[r2SCAN+rVV10] Co2IrBi (C2/m): ρ_calc = 12.35 g/cm3, energy above the convex hull of competing phases = 84 meV/atom, cohesive energy = 4.97 eV atom⁻¹, density of states at the Fermi level = 0.71 per eV per atom